Simulation summary

Mo(110), with half a layer of O in threefold hollows (2×1), C atom (bonded to H, O and 2 C) of intact adsorbed AlMe2(OiPr), coverage 0.89 per nm² by r2SCAN+rVV10 (remark: at best metastable, as a reacted form is lower) => d_C-H 1.09 Å, d_C-O 1.49 Å, d_C-C 1.51 Å, height relative to the topmost heavy atom of the surface before adsorption 1.8 Å
(2×1)-reconstructed Si(100) surface with each dimer atom capped by a single H, band of the Si-H stretch of SiH bonded to three Si (8 modes per cell), 1.2 nm² cell by PBEsol (remark: not checked against measurements) => infrared band strength per cell for out-of-plane polarisation 110 km/mol
gaseous NiF2, 10 Pa in 100 Pa of N2 by unimolecular rate theory on r2SCAN-D4//PBE0-D3(BJ) (remark: the same calculation in ωB97M-V missed its lab check on main-group rates; the program warned about an electronic state) => decadic logarithm of the maximum total rate coefficient for single-step unimolecular decomposition in s⁻¹ at 100 °C -60.0, decadic logarithm of the maximum total rate coefficient for single-step unimolecular decomposition in s⁻¹ at 200 °C -45.0, decadic logarithm of the maximum total rate coefficient for single-step unimolecular decomposition in s⁻¹ at 300 °C -35.3, decadic logarithm of the maximum total rate coefficient for single-step unimolecular decomposition in s⁻¹ at 400 °C -28.5
substitutional N at the O site in low-density amorphous InGaZnO₄ (ρ = 5.24 g/cm³), at an O site originally bonded to Ga at 1.82 Å, In at 2.15 Å, In at 2.19 Å, Fermi level at the conduction band minimum, against ½N2 and ½O2 by HISS (remark: a learned potential made the glass; not checked against measurements, and a related check on crystals missed; one site in one model) => formation energy in charge state +1 6.93 eV, formation energy in charge state -1 4.33 eV
Ce-doped t-Hf₀.₅Zr₀.₅O₂ (P42/nmc, 18.8% Ce on cation sites), stress-free, one quasi-random Hf13Zr13Ce6O64 cell by HSE06 (remark: not checked against measurements; the tetragonal cell is distorted, and is tetragonal only on average) => computed Eg (counting any defect levels) 3.95 eV
non-crystalline In-Ga oxide of metal composition In:Ga = 1:1, O atom (bonded to 1 In and 2 Ga; 2.92 Å from the defect) at an O vacancy (charge 0; the missing O was bonded to 3 Ga; nearest metals Ga at 1.5 Å, Ga at 1.7 Å, Ga at 2.5 Å, In at 3.0 Å and Ga at 3.3 Å) by LAK on r2SCAN geometries (remark: such values missed their lab check; a learned potential made the glass) => C_Q (e²qQ/h) of ¹⁷O 5.76 MHz
gaseous Nb(NtBu)F3, name: (tert-butylimido)trifluoroniobium by ωB97X-D3(BJ) => zero-point energy correction 3.647 eV
O vacancy filled by one H in amorphous In-Ga-Zn oxide, In:Ga:Zn atomic ratio 1:1:4, charge 0, with H bonded to In at 1.78 Å, In at 2.12 Å, Zn at 2.19 Å, and 2.26 Å from the nearest O by r2SCAN (remark: a learned potential made the glass) => Bader net charge on hydrogen -0.43 e